Calculated properties

When an In atom (neighbours O at 2.07, 2.12, 2.16, 2.51 and 2.55 Å; nearest metal In at 3.14 Å; 2.01 Å from the defect) with the most spin in its sphere at an O vacancy (charge +1; the missing O was bonded to 3 In; nearest metals In at 1.9 Å, In at 2.0 Å, In at 2.6 Å, Ga at 2.9 Å and In at 3.1 Å) in InGaZnO₄ in a low-density amorphous state at 5.53 g/cm³ is calculated with LAK on r2SCAN geometries (remark: not checked against measurements; a learned potential made the glass; the isotropic part lacks core polarization; this form is never the stable one in HSE06), the ¹¹⁵In isotropic hyperfine coupling constant is 2300 MHz, the smallest-magnitude principal value of the ¹¹⁵In hyperfine tensor is 2227 MHz, the ¹¹⁵In hyperfine coupling tensor principal component (intermediate in magnitude) is 2229 MHz and the A_max(¹¹⁵In) (hyperfine principal value of largest magnitude) is 2445 MHz.